DFT-r2SCAN run on Ta-doped ZnO (P63mc, 1.39% of Zn sites substituted, 5.9×10²⁰ cm⁻³), periodic array of neutral dopants, at the undoped r2SCAN lattice, site symmetry 3m (remark: not checked against measurements; another form is close in energy, and other methods may prefer it) finished: lattice strain along c if the cell were freed = 1.027 %, lattice strain perpendicular to c if the cell were freed = -0.042 %, linear lattice strain per dopant density = 5.35 Å³, theoretical change in the band gap from the dopants' lattice strain alone = -0.027 eV
r2SCAN+rVV10 run on 2H-WSe2 (P63/mmc) with Os on 4.17% of the W sites (6.7×10²⁰ cm⁻³), bulk layered crystal, periodic array of neutral dopants, at the undoped r2SCAN+rVV10 lattice, site symmetry mm2 (remark: not checked against measurements) finished: lattice strain along c if the cell were freed = -0.052 %, lattice strain perpendicular to c if the cell were freed = 0.085 %, linear lattice strain per dopant density = 0.59 Å³, theoretical change in the band gap from the dopants' lattice strain alone = -0.003 eV